Compound	Case	Functional	Remark	Result
amorphous TiO2 with 4.1 OH per nm², carrying the product of O-H* + Mo(MeCp)(CO)2(NO) → O-Mo(CO)2(NO)* + MeCpH	H2 adsorbed, A = 1.46 nm² per cell	r2SCAN+rVV10	one patch of a glass that a learned potential made	shortest adsorbate–surface H–Mo distance (H of the adsorbate, Mo of the surface) 2.13 Å; Δd/d0 of the molecule's most elongated H-H bond upon adsorption 3 %; Bader charge of the adsorbate 0.02 e
amorphous WO3 with 4.1 OH per nm² (a model of tungsten's native oxide), carrying the product of O-H* + Mo(MeCp)(CO)2(NO) → O-Mo(CO)2(NO)* + MeCpH	H2 adsorbed, A = 1.46 nm² per cell	r2SCAN+rVV10	includes a rearrangement of the surface; one patch of a glass that a learned potential made; the precursor's own reaction is doubtful	shortest adsorbate–surface H–Mo distance (H of the adsorbate, Mo of the surface) 2.02 Å; Δd/d0 of the molecule's most elongated H-H bond upon adsorption 6 %; Bader charge of the adsorbate 0.00 e
methylated amorphous SiO2 (a model of SiOCH), with 2.8 Si-CH3 and 1.4 OH per nm², carrying the product of O-H* + Mo(MeCp)(CO)2(NO) → O-Mo(CO)2(NO)* + MeCpH	H2 adsorbed, A = 1.45 nm² per cell	r2SCAN+rVV10	one patch of a glass that a learned potential made; the slab may have a lower form	shortest adsorbate–surface H–Mo distance (H of the adsorbate, Mo of the surface) 2.25 Å; Bader charge of the adsorbate 0.02 e
clean (110) surface of molybdenum	(tert-butylimido)tris(dimethylamido)tantalum adsorbed on a full inhibitor layer of aniline (bound by aniline → C6H6N* + ½ H2; 2.6 per nm²), less one molecule per cell,, A = 1.54 nm² per cell	r2SCAN+rVV10	its electronic state is in doubt	shortest adsorbate–surface H–Mo distance (H of the adsorbate, Mo of the surface) 2.82 Å; z-position of the precursor Ta relative to the top heavy atom of the undisturbed layer 3.4 Å; Bader charge of the adsorbate -0.05 e